{"formula": "MgZrPdZn", "sg": "F-43m", "xc": "vdW-DF", "density of states N(E) averaged over approximately E_F ± 0.4 eV [states/eV per atom]": 0.512}
{"formula": "Hf2TaS5Te", "sg": "P3m1", "case": "Cl-on-S substitution (site 4 of 5), substituted fraction x = 1/20", "xc": "r2SCAN+D3(BJ)", "density of states N(E) averaged over approximately E_F ± 0.4 eV [states/eV per atom]": 0.390}
{"formula": "TaRhNi4", "sg": "F-43m", "xc": "AM05", "density of states N(E) averaged over approximately E_F ± 0.4 eV [states/eV per atom]": 1.181}
{"formula": "Ta10Ge5Si", "sg": "F222", "case": "Zr-on-Ta substitution (4-fold site), substituted fraction x = 1/20", "xc": "HSE06", "density of states N(E) averaged over approximately E_F ± 0.4 eV [states/eV per atom]": 0.269}
{"formula": "Sr3Ca5", "sg": "Cmmm", "case": "Y-on-Sr substitution (next to 10 Ca and 2 Sr), 8.33% Y doping", "xc": "r2SCAN", "density of states N(E) averaged over approximately E_F ± 0.4 eV [states/eV per atom]": 1.169}
{"formula": "ScRu2Ge2", "sg": "I4/mmm", "case": "neutral vacant Ge site, periodic cell with 25 atoms", "xc": "PBEsol", "density of states N(E) averaged over approximately E_F ± 0.4 eV [states/eV per atom]": 0.630}
{"formula": "HfPtPd2", "sg": "P4/mmm", "case": "Cu-on-Pd substitution, 25% Cu doping", "xc": "r2SCAN", "density of states N(E) averaged over approximately E_F ± 0.4 eV [states/eV per atom]": 0.670}
{"formula": "Sc5Ge3", "sg": "P63/mcm", "xc": "HSE06", "density of states N(E) averaged over approximately E_F ± 0.4 eV [states/eV per atom]": 0.416}
{"formula": "inverse perovskite Sc3InN", "case": "Sr-on-In substitution, substituted fraction x = 1/8", "xc": "PBEsol", "density of states N(E) averaged over approximately E_F ± 0.4 eV [states/eV per atom]": 0.697}
{"formula": "Ti4RhBi2", "sg": "C2/c", "case": "neutral vacant Ti site, periodic cell with 28 atoms", "xc": "r2SCAN+SOC", "remark": "doubtful: the average over energy may be far from the value at the Fermi level itself, and can even change the other way", "density of states N(E) averaged over approximately E_F ± 0.4 eV [states/eV per atom]": 0.957}
{"formula": "Mg2Rh", "sg": "I4/mcm", "case": "Li-on-Mg substitution, substituted fraction x = 1/16", "xc": "optB88-vdW", "density of states N(E) averaged over approximately E_F ± 0.4 eV [states/eV per atom]": 0.447}
{"formula": "Sc4Ge2O", "sg": "I4/mmm", "case": "In-on-Ge substitution, substituted fraction x = 1/10", "xc": "PBEsol", "density of states N(E) averaged over approximately E_F ± 0.4 eV [states/eV per atom]": 0.756}
{"formula": "TaNbC", "sg": "Pmc21", "xc": "HSE06", "density of states N(E) averaged over approximately E_F ± 0.4 eV [states/eV per atom]": 0.189, "isotropic shear modulus μ (Hill approximation) [GPa]": 156.3, "VRH Young's modulus [GPa]": 392.2, "maximum zone-centre vibrational frequency of the computational cell [cm^-1]": 707.9, "ΔE_mix vs. Pnma Nb2C and Pnma Ta2C [meV atom⁻¹]": -2.883, "Poisson's ratio (Hill)": 0.255}
{"formula": "BaNb6AgO9", "sg": "I212121", "case": "far pair", "xc": "HSE06", "density of states N(E) averaged over approximately E_F ± 0.4 eV [states/eV per atom]": 0.241}
{"formula": "Au2Cu4Sn3Bi3", "sg": "P3m1", "case": "Pt-on-Au substitution (next to 6 Bi and 2 Cu), substituted fraction x = 1/6", "xc": "r2SCAN+SOC", "density of states N(E) averaged over approximately E_F ± 0.4 eV [states/eV per atom]": 0.393}
{"formula": "Ba2CaRuO6", "sg": "I4/m", "xc": "PBEsol", "remark": "not the ground state", "density of states N(E) averaged over approximately E_F ± 0.4 eV [states/eV per atom]": 0.414, "spin polarization near the Fermi level [%]": 58.04, "maximum local spin moment [μ_B]": 1.000}
{"formula": "Ta3NbW4", "sg": "Pmmm", "case": "Sc-on-Nb substitution, substituted fraction x = 1/4", "xc": "MS-B86bl", "density of states N(E) averaged over approximately E_F ± 0.4 eV [states/eV per atom]": 0.810}
{"formula": "IrGe2", "sg": "Fm-3m", "xc": "PBEsol", "density of states N(E) averaged over approximately E_F ± 0.4 eV [states/eV per atom]": 0.440}
{"formula": "Hf2ZrC2", "sg": "R-3m", "case": "N-on-C substitution, substituted fraction x = 1/14", "xc": "HSE06", "density of states N(E) averaged over approximately E_F ± 0.4 eV [states/eV per atom]": 0.387}
{"formula": "ZrCuGe", "sg": "P4/nmm", "case": "Pt-on-Cu substitution, substituted fraction x = 1/8", "xc": "PBEsol", "density of states N(E) averaged over approximately E_F ± 0.4 eV [states/eV per atom]": 0.403}
{"formula": "HfTaTi2Se8", "sg": "C2/m", "xc": "r2SCAN+D3(BJ)", "density of states N(E) averaged over approximately E_F ± 0.4 eV [states/eV per atom]": 0.395}
{"formula": "ScRu2RhGa4", "sg": "R-3m", "xc": "rev-vdW-DF2", "density of states N(E) averaged over approximately E_F ± 0.4 eV [states/eV per atom]": 0.378}
{"formula": "D019 WIr3", "sg": "P63/mmc", "case": "In substituting for W, 1 in 6", "xc": "r2SCAN", "density of states N(E) averaged over approximately E_F ± 0.4 eV [states/eV per atom]": 0.434}
{"formula": "Y2O", "sg": "Fddd", "xc": "r2SCAN", "density of states N(E) averaged over approximately E_F ± 0.4 eV [states/eV per atom]": 0.592}